DFT results

When CH3CH2OH* → CH2CH2OH* + H* on Ru(0001) with 2.9 trimethylenemethane units per nm² preadsorbed (1.02 nm² cell, tmm: trimethylenemethane) is calculated with rev-vdW-DF2 (remark: this method missed its lab check on clean surfaces' barriers; it binds differently on the clean surface), the ΔΔE_TS (covered − clean, each vs. gas phase) is 1.25 eV.